Simulation summary

Compound & Case & Method & Remark & Result \\
\hline
Ge dangling bond (backed by two Ge and one Si) with added SH near the interface of SiO2 on relaxed Si0.25Ge0.75(001) & 0.5 Å into the Si0.25Ge0.75 from interface 2 & DFT-HSE06 & one site in one model; one charge is only metastable; a lower structure may be missing; the passivant also bonds to other atoms; its depth differs with its charge; this method missed its lab check & trap energy E$_T$ − E$_V$ for the +2/0 transition, with respect to the Si$_{0.25}$Ge$_{0.75}$ valence band -0.67 eV \\
α-cristobalite SiO$_2$(101) surface with 4.9 single silanol groups per nm² & band of the C-C stretch of CH3 bonded to C (mixed with the rock of CH3 bonded to C; one mode per cell) at the reacting site before the step O-Ru(EtCp)* + N2H4 → O-Ru(NHNH2)* + EtCpH (earlier: Ru(EtCp)(dmpd) binds at O-H and loses dmpd as Hdmpd; dmpd = 2,4-dimethylpentadienyl), 1.6 nm² cell & DFT-PBEsol & not checked against measurements; another conformer than in r2SCAN+rVV10 & infrared band strength per cell for out-of-plane polarisation 1.0 km/mol \\